DFT results

Formula  Symmetry  System  Theory  Remark  Defect formation enthalpy ΔH_f [eV]
orthorhombic YGeBi  No. 63  neutral antisite yttrium on the bismuth sublattice, 30-atom cell, from the pure elements  r2SCAN+D3(BJ)  doubtful  -0.15